First-principles data

Compound & Symmetry & Case & Functional & Remark & Result \\
\hline
α-cristobalite SiO2(101) with 4.9 single silanols per nm² & - & band of the O-H stretch of hydrogen-bonded OH bonded to In and Si (one mode per cell) at the reacting site after the step O-H* + InMe3 → O-InMe2* + CH4, 1.6 nm² cell & rev-vdW-DF2 & not checked against measurements; the product may have lower forms & IR intensity per cell with the field normal to the surface 1.6 km/mol \\
a-InGaZnO$_{4}$ at a low density of 4.75 g/cm³ & - & 12 O atoms (those within 4 Å of the defect) at interstitial H (charge -1; as H on metal; nearest metals Zn at 1.7 Å, In at 2.1 Å, Zn at 2.9 Å, In at 2.9 Å and Ga at 3.3 Å) & r2SCAN meta-GGA & not checked against measurements; a learned potential made the glass; usually not the lowest form at this charge; without the cell's charged background, about 0.2 eV higher per unit of positive charge & average initial-state O 1s BE shift vs. the same atoms in the defect-free cell -0.27 eV \\
isolated neutral In–Tl diatomic system & - & lowest electronic state found, relative to the separated-atom limit & scalar-relativistic ωB97M-V & not checked against measurements & interaction energy at a separation of 0.9 Å 528.7 eV; interaction energy at a separation of 1 Å 338.0 eV; interaction energy at a separation of 1.1 Å 221.1 eV \\
the reaction MoOCl3(g) + 3/2 HCHO(g) → Mo(s) + CO2(g) + 1/2 CO(g) + 3 HCl(g) & - & - & r2SCAN+rVV10//rev-vdW-DF2 & this method missed its lab check, putting depositions too far uphill & reaction energy without zero-point or thermal corrections 0.42 eV; reaction free energy at 200 °C with each gas at 1 bar -0.73 eV; reaction free energy at 300 °C with each gas at 1 bar -0.93 eV; reaction free energy at 400 °C with each gas at 1 bar -1.13 eV \\
product complex of the gas-phase protolysis CoCp(CO)2 + HCl → CoCl(CO)2 + CpH & - & in the singlet electronic state & ωB97X-D3(BJ) & - & interatomic distance R(Co-C) for the bond cleaved during the reaction 2.02 Å; MBO of the Co–C bond that breaks in the reaction 2.50; interatomic distance R(H-Cl) for the bond cleaved during the reaction 2.62 Å; MBO of the H–Cl bond that breaks in the reaction 0.03; d(Co–Cl) for the bond formed by the reaction 2.27 Å; cobalt-chlorine bond order from Mayer analysis for the bond that the reaction forms 0.82 \\
tungsten phosphide WP$_{2}$ & C2/m & crystal structure from r²SCAN, cell edges b, c, a in order of increasing length & LAK + Boltzmann transport with a constant mean free path & the same calculation in r2SCAN missed its lab check; a component's sign depends on the scattering that is assumed; so anisotropic that a polycrystal's value can lie far from the mean & ordinary Hall effect (OHE) coefficient averaged over orientations at 295 K (weak field, negative for electrons) -3.06 ×10⁻¹⁰ m³/C \\
CsCl-type ReTi & - & - & RPBE & not checked against measurements & areal ballistic conductance for transport normal to the (001) plane 1.19 ×10¹⁵ S/m²; areal ballistic conductance for transport normal to the (110) plane 1.16 ×10¹⁵ S/m²; areal ballistic conductance for transport normal to the (111) plane 1.16 ×10¹⁵ S/m²; orientation-averaged ballistic conductance per unit area 1.17 ×10¹⁵ S/m² \\
bare TiN(100) & - & reaction MoCl5 → MoCl4* + Cl* at a full inhibitor layer of pivalic acid (bound by tBuCOOH → C5H9O2* + ½ H2; 3.9 per nm²), 1.78 nm² cell & r2SCAN+rVV10 & not checked against measurements; an unconfirmed saddle; the adsorbed precursor is ionized, so this holds only at about one per cell; the reference layer relaxed to a lower form & activation energy from the adsorbed state 1.48 eV \\
non-crystalline In-Zn oxide of metal composition In:Zn = 1:3 & - & 18 In atoms, defect-free, melt-quenched sample 3 & r2SCAN meta-GGA & not checked against measurements; a learned potential made the glass & width (standard deviation) of the distribution of initial-state 1s shifts over indium atoms 0.21 eV; min. In 1s ΔE$_{B}$ (initial state, vs. mean) -0.39 eV; highest In 1s binding energy shift from the atoms' average in the initial-state approximation 0.43 eV \\
hydrogen-covered silicon (001) 2×1 surface & - & reaction H(g) + H* → H2(g) (abstraction by a radical) at a surface Si atom, cell cross-section 2.36 nm² parallel to the surface & HSE06-D3(BJ)//r2SCAN+rVV10 & not checked against measurements & E(separated products) − E(separated reactants) -1.08 eV; energy change from separated reactants to products still adsorbed on the surface -1.13 eV; desorption energy of the gaseous product 0.05 eV \\
amorphous Hf$_{2}$Si$_{2}$O$_{5}$N$_{2}$ network & - & reaction Hf-N + NH3 → Hf-NH2 + H-N of one molecule with one Hf-N bond, at one 2.01 Å bond picked for a low transition state and for a low product, with the attacked Hf bonded to 4 O and 2 N, and the leaving N to 2 Si and 1 Hf at angles of 121° and 138° to the bond & r2SCAN+rVV10 & a learned potential made the glass; other bonds change too; rough, as the saddle's unstable mode wasn't resolved; the attacked bond doesn't fully break; a higher saddle may lie on the way & ZPE correction to the TS energy (relative to the gas-phase molecule and the empty glass) 0.05 eV \\
isolated neutral As–Cs diatomic system & - & lowest electronic state obtained, classical binary collision, repulsive part of the potential only, energy in the centre-of-mass frame & scalar-relativistic LDA & not checked against measurements & diffusion cross-section Q⁽¹⁾ at E = 100 eV 5.20 Å²; diffusion cross-section Q⁽¹⁾ at E = 300 eV 3.19 Å²; diffusion cross-section Q⁽¹⁾ at E = 1000 eV 1.75 Å²; diffusion cross-section Q⁽¹⁾ at E = 3000 eV 0.914 Å² \\
isolated neutral K–Nb diatomic system & - & lowest-energy state found, classical scattering from the repulsive branch, Nb incident on K at rest, as a function of laboratory energy & scalar-relativistic r2SCAN & not checked against measurements & nuclear stopping cross section per target atom at a projectile energy of 338 eV 586 eV Å²; nuclear stopping cross section per target atom at a projectile energy of 1013 eV 1050 eV Å²; nuclear stopping cross section per target atom at a projectile energy of 3376 eV 1800 eV Å²; nuclear stopping cross section per target atom at a projectile energy of 10129 eV 2590 eV Å² \\
otherwise H-terminated Si(110) & - & reaction SiH4(g) → SiH3* + H* (dissociative adsorption; SiH3 goes to the Ge atom and H to the Si atom) at two bonded surface atoms (bare Si and bare Ge), cell cross-section 1.25 nm² parallel to the surface & transition-state theory on HSE06-D3(BJ)//r2SCAN+rVV10 with a ωB97M-V cluster correction & r2SCAN+rVV10 missed its lab check on barriers & log10 of the surface reaction rate constant in s⁻¹, starting from the adsorbed state, at 800 °C 9.2; log10 of the surface reaction rate constant in s⁻¹, starting from the adsorbed state, at 1000 °C 9.6 \\
TiC & Fm-3m & Si on C's site, rich limits set by the pure elements or spontaneous vacancies, ignoring other compounds & RPBE on r2SCAN geometries & not checked against measurements & defect formation energy of dissolved Si, Ti-rich chemical potentials, bulk Si reference 2.68 eV; defect formation energy of dissolved Si, C-rich chemical potentials, bulk Si reference 3.18 eV \\
MeOH adsorbed on bare rutile SnO2(110) & - & molecularly adsorbed at 0.78 per nm² & r2SCAN+rVV10 & - & net Bader charge of the adsorbate 0.05 e; ΔE$_{vac}$ on adsorption -0.52 eV \\
the gas-phase dissociative electron attachment e⁻ + SnCl3(NHMe) → SnCl2(NHMe) + Cl⁻ & - & - & B2GP-PLYP-D3(BJ)//ωB97X-D3(BJ) & not checked against measurements & thermodynamic threshold energy at 0 K -0.04 eV \\
isolated neutral Ti–Cu diatomic system & - & energetically lowest electronic state obtained & scalar-relativistic r2SCAN & - & relative energy E$_{rel}$ of the second-lowest vs. the lowest electronic configuration found at 1.4 Å 0.30 eV; relative energy E$_{rel}$ of the second-lowest vs. the lowest electronic configuration found at 1.5 Å 0.20 eV; relative energy E$_{rel}$ of the second-lowest vs. the lowest electronic configuration found at 1.6 Å 0.07 eV; relative energy E$_{rel}$ of the second-lowest vs. the lowest electronic configuration found at 1.8 Å 0.02 eV; relative energy E$_{rel}$ of the second-lowest vs. the lowest electronic configuration found at 2 Å 0.01 eV \\
non-crystalline In-Ga oxide of metal composition In:Ga = 3:1 & - & Ga atom (bonded to 4 O; 3.83 Å from the defect) at interstitial H (charge +1; as a hydroxyl; nearest metals In at 2.6 Å, In at 2.6 Å, Ga at 2.8 Å, In at 2.8 Å and In at 3.2 Å) & r2SCAN meta-GGA & such values missed their lab check; a learned potential made the glass; includes a lasting rearrangement of the glass & nuclear quadrupole coupling constant C_Q of ⁷¹Ga -10.9 MHz; EFG asymmetry parameter η 0.86 \\
aqueous [IrCl6]³⁻ & - & octahedral, singlet & ωB97M-V/SMD//B3LYP-D4 with no outer waters & - & highest occupied MO energy -7.775 eV; LUMO level (possibly a diffuse orbital) 0.882 eV; ΔE$_{solv}$ (continuum model) -1499.6 kJ mol⁻¹; electric dipole moment with respect to the center of mass 0.00 D \\
Al(C$_{2}$H$_{5}$)(acac)* → Al(C$_{2}$H$_{5}$)* + acac* on RhAl(110) (Al/Rh termination) & - & acac: acetylacetonate & rev-vdW-DF2 & this method missed its lab check; the surface itself rearranges; DFT didn't follow the whole path & activation energy from the adsorbed reactant 1.19 eV \\
Ru (0001), bare & - & bis(ethylcyclopentadienyl)ruthenium adsorbed on a full inhibitor layer of benzenethiol (bound by PhSH → C6H5* + S* + ½ H2; 1.9 per nm²), less one molecule per cell,, cell footprint 1.57 nm² & r2SCAN+rVV10 & the inhibitors move aside, over an unknown barrier & closest C···Ru contact, C of the molecule to Ru of the surface 2.17 Å; d$_{min}$(Ru_mol–Ru_surf) 2.45 Å; vertical distance of the precursor's Ru above the undisturbed layer's highest heavy atom 0.0 Å; net Bader charge of the adsorbed molecule -0.30 e \\
the aqueous cleavage of the Ge-Ge bond of GeH2(OH)-GeH3 (a cluster model of germanium) by F⁻ & - & 3 further explicit waters, etchant at 1 mol/L, an alternative to the lowest path found, associative path & ωB97M-V/SMD//B3LYP-D4 & this method missed its lab check; rough, as a constrained structure stands in for a saddle; ωB97M-V's barriers for Ge and SiGe are far above those from measured etch rates & Gibbs free energy of activation ΔG‡ at 25 °C for the greatest climb from the reactants or any previously reached minimum 127.3 kJ mol⁻¹ \\
reaction Ni(Me-amd)* → Ni* + Me-amd* on Al/Ni-terminated NiAl(110) precovered with 12.8 Al per nm² & - & 0.94 nm² cell, Me-amd: N,N'-dimethylacetamidinate & harmonic transition-state theory on RPBE//rev-vdW-DF2 & the surface itself rearranges & log10(k$_{f}$/s⁻¹) at 200 °C 9.7; log10(k$_{f}$/s⁻¹) at 300 °C 10.1; log10(k$_{f}$/s⁻¹) at 400 °C 10.4; log10 of the reverse reaction rate per site in s⁻¹ at unit coverages and 300 °C 13.1 \\
zinc oxide ZnO & P6$_{3}$mc & glide on (0001) with slip vector 1/3[1$\bar{1}$00], glide set, ε$_{xx}$ = ε$_{yy}$ = −2% with z along the slip-plane normal & LDA on r2SCAN geometries & not checked against measurements & unstable stacking energy, atoms relaxed only perpendicular to the fault plane 1121 mJ/m²; generalized stacking fault energy (GSFE) at the end of the slip path, relaxed only normal to the fault plane 36.5 mJ/m² \\
ordered InAs$_{0.25}$P$_{0.75}$ & P$\bar{4}$3m & point defect $\mathrm{Cr_{i}}$, atomically ordered alloy & DD-RSH-CAM & a lower state may be missing; less sure for a partly filled d or f shell; a charge may not be stable; this method missed its lab check & (2+/+) thermodynamic transition level above the valence band edge 0.28 eV; (2+/+) thermodynamic transition level below the conduction band edge 0.89 eV \\
amorphous In2O3 & - & In atom (bonded to 6 O at 2.09 to 2.25 Å), defect-free, quenched sample 3 & r2SCAN meta-GGA & such values missed their lab check, which had only other elements; a learned potential made the glass; the sign means little, as η is near 1 & ¹¹⁵In NQCC (C_Q) 210 MHz; EFG asymmetry parameter η 0.98 \\
the gas-phase reaction As(nPr)Cl2 → AsCl2 + nPr & - & - & a collision-limit estimate on ωB97M(2)//PBE0-D3(BJ) & not checked against measurements & upper-bound log10 k(p→∞) at 200 °C, with k in s⁻¹ -9.1; upper-bound log10 k(p→∞) at 300 °C, with k in s⁻¹ -4.0; upper-bound log10 k(p→∞) at 400 °C, with k in s⁻¹ -0.5 \\
gaseous MnI(CO)4 & - & name: tetracarbonyliodomanganese & binary-encounter-Bethe (BEB) theory on Hartree-Fock orbitals with an ωB97M-V threshold & not checked against measurements; its ionization threshold is unsure; Hartree-Fock's electronic state may differ from DFT's & total electron-impact ionization cross section at 70 eV 17.2 Å²; total electron-impact ionization cross section at 100 eV 17.3 Å²; total electron-impact ionization cross section at 200 eV 14.6 Å²; total electron-impact ionization cross section at 500 eV 9.07 Å²; total electron-impact ionization cross section at 1000 eV 5.65 Å² \\
Ti-doped monoclinic HfO$_{2}$ (P21/c) with 18.8% of cation sites substituted & - & zero pressure, one Hf$_{26}$Ti$_{6}$O$_{64}$ SQS & r2SCAN meta-GGA & - & mean static relative permittivity at constant strain 20.8; smallest principal static relative permittivity, strain-clamped 16.1; intermediate principal static dielectric constant (strain-clamped) 21.3; greatest principal value of the static relative permittivity tensor at zero strain change 24.9 \\
uncovered (111) face of CoSi$_{2}$ with a terminal silicon–cobalt–silicon trilayer & - & C atom (in CH3AlCl; bonded to 3 H and Al) of reacted AlMe2Cl (split into CH3AlCl (on Co and Si) and CH3 (on Si)), at a coverage of 0.91/nm² & RPBE ΔSCF on r2SCAN+rVV10 geometries & its lab check passed, but had no case like this; other products may be lower & BE(C 1s) relative to the Fermi edge with single-line experimental calibration 283.44 eV \\
intermetallic LiRuIn$_{2}$ & Fm$\bar{3}$m & - & r2SCAN meta-GGA & not checked against measurements & electron-phonon interaction constant lambda 0.346; transport electron-phonon coupling constant λ$_{tr}$ 0.362; Allen-Dynes logarithmic average phonon frequency 11.9 meV \\